Computed values

## a free-standing (101) film of 8 cation layers cut from polar orthorhombic (Pca21) Hf0.5Zr0.5O2, polar axis c, Hf and Zr in alternate planes, with 1 HF taken up on each face per 37 Å² cell
HSE06 on r2SCAN+rVV10 geometries results
remark: not checked against measurements; includes the effect of the field from its faces' net charge; it may have no barrier to the lower form; only metastable
surface excess energy per unit area relative to the parent crystal and gaseous HF at 0 K, averaged over both sides: 0.575 J m-2
total energy referenced to the bulk monoclinic (P21/c) crystal and isolated HF molecules at T = 0 K: 231.7 meV per cation